First-principles data

DFT-LDA predicts that a one-layer CuYP2Se6 sheet adopting the CuInP2S6 structure (row-alternating antipolar phase, in-plane cell taken from the polar form) (remark: not checked against measurements) has a relative energy with respect to the polar structure of -118.70 meV per 10-atom cell. DFT (PBEsol) predicts that a CuInP2S6-type monolayer of CuBiP2Se6 (in a form with the mobile ion in the middle plane, moved towards the other metal, on the polar form's lattice) (remark: not checked against measurements) has a relative energy with respect to the polar structure of -2.09 meV per 10-atom cell.